Computed values

| Crystal | Space group | Case | Functional | Remark | Result |
|---|---|---|---|---|---|
| vacancy-compensated Ho-doped Pca2₁ HfO$_{2}$, Ho on 12.5% of cation sites and vacancies on 3.12% of O sites | - | stress-free, one quasi-random Hf28Ho4O62 cell | HSE06 on r2SCAN+rVV10 geometries | not checked against measurements; 4f levels left out | theoretical band-gap energy (counting any defect levels) 5.41 eV |
| initially bare 4H-SiC(11-20) after adsorption of 7.5 HBr per nm² | - | 1.07 nm² cell | r2SCAN+rVV10 | from a provisional projection | average Si-C back-bond ICOHP before surface modification (bonds that stay intact, surface Si that receives 1 added Br) -8.54 eV; avg. ICOHP (Si–C back bonds, intact), after modification, surface Si bound to 1 added Br -7.21 eV |
| cubic Y$_{2}$O$_{3}$ | Ia-3 | Ni incorporated on the Y sublattice (NiY), on the Y site with 6 O neighbours at a mean 2.28 Å, net spin 2 μB at charge -1 and 1 μB at charge -2, in a metastable form at charge -2 | hybrid DFT (HSE06) | the host also self-traps holes; such energies were too low in their lab check | vertical optical emission energy, defect to valence band, charge -2 before capture 2.90 eV |
| aqueous conversion of [RuO2(C2O4)(H2O)] (trigonal bipyramidal, triplet, ligand bound by 2 carboxyl O) to [RuO(C2O4)(OH)2(H2O)] (octahedral, singlet, ligand bound by 2 carboxyl O) | - | balanced by liquid water; ligand, in any protonation state: oxalate | ωB97M-V/SMD//B3LYP-D4 with no outer waters | not checked against measurements | ΔG°(25 °C) 3.5 kJ mol⁻¹ |